## HfO2/SiO2 on Si0.75Ge0.25(001) strained to Si, Si atom (bonded to 1 O at 1.69 Å and 2 Ge at 2.46 to 2.47 Å; 0.0 Å from the defect's centre; at the Si0.75Ge0.25/SiO2 interface at the channel's lower face) at a Si dangling bond (backed by two Ge and one O) (charge -1; at the Si0.75Ge0.25/SiO2 interface at the channel's lower face) in a stack
PBEsol ΔSCF on HSE06 geometries results
remark: atoms' shifts narrowly missed their lab check; one small model of the interface; the alloy is an ordered stand-in; the frozen core made Si's shifts 12% too large in test molecules
core-level Si 2p binding-energy shift (relative to the same atom without the defect): -1.25 eV
initial-state part of the Si 2p shift (relative to the same atom without the defect): -1.01 eV
final-state (screening) part of the Si 2p shift (relative to the same atom without the defect): -0.24 eV

## β-ZrF4(-111), reaction Zr* + 4 F* + 2 Al(CH3)3(g) → Zr vacancy + ZrF2(CH3)2(g) + 2 AlF(CH3)2(g) at a top Zr atom (originally bonded to 6 F), 1.80 nm² cell
r2SCAN+rVV10 results
remark: this method missed its lab check on which materials etch
overall reaction energy per atom removed: 3.28 eV

## gaseous MnCl3, name: manganese trichloride
ωB97X-D3(BJ) results
harmonic wavenumber (mode 1 of 6 in ascending order): 84 cm-1
harmonic wavenumber (mode 2 of 6 in ascending order): 110 cm-1
harmonic wavenumber (mode 3 of 6 in ascending order): 113 cm-1
harmonic wavenumber (mode 4 of 6 in ascending order): 364 cm-1
harmonic wavenumber (mode 5 of 6 in ascending order): 459 cm-1
harmonic wavenumber (mode 6 of 6 in ascending order): 510 cm-1

## silicon dangling bond back-bonded to three carbon atoms near the interface of SiO2 with the (11-20) face of 4H-SiC, 0.8 Å into the 4H-SiC from interface 2
r2SCAN results
remark: one site in one model; the same calculation in HSE06 failed its lab check
effective correlation energy U (charge 0): 1.34 eV